According to PBEsol, the (0001) surface of β-Si3N4 (P63/m) (4.4 Å film) has an electron affinity of 4.65 eV. As measured, Si3N4 (amorphous) has an electron affinity of 2 eV.
At the PBE level, an ultrathin sheet of Hf₂Sn₂TeS₃Se₄ shows an electron affinity of 5.73 eV.
At the r2SCAN+rVV10 level, a sheet of 6H-CdI2 (P-3m1) (4 layers) shows an electron affinity of 3.99 eV.
According to r2SCAN+rVV10, a (010) slab of TaVO₅ (P2₁/m, no. 11) (d_slab = 9.3 Å) has an electron affinity of 5.18 eV.
According to rev-vdW-DF2, a sheet of H4CdZnO4 (P2/m) (2 layers) has an electron affinity of 2.30 eV.
At the BLYP+D3(BJ) level, a (010) slab of silica (Cc, no. 9) (d_slab = 4.4 Å) shows an electron affinity of 2.38 eV. When SiO2 (amorphous) is measured, the electron affinity is 0.9 eV (298 K).
According to LDA, an ultrathin sheet of copper(I) iodide (P3m1, no. 156) (layer number N = 1) has an electron affinity of 3.03 eV. Measurements on CuI (F-43m) find an electron affinity of 2.1 eV.
According to PBE, a (101̄0) slab of silver bifluoride (R3̄m, no. 166) (d_slab = 7.8 Å) has an electron affinity of 5.41 eV.
According to HSE06@PBE, an ultrathin sheet of Cd₂HgCl₆ has an electron affinity of 4.54 eV.
According to RPBE, a (112̄0) slab of CdHgSTe (P3m1, no. 156) (d_slab = 8.7 Å) has an electron affinity of 3.78 eV.
At the r²SCAN level, the (100) surface of Sr2MgWO6 (I4/m) (11.3 Å film) shows an electron affinity of 3.24 eV.
According to HSE06@PBE, the (0001) surface of alpha-quartz GeO2 (P3121) (7.6 Å film) has an electron affinity of 5.08 eV.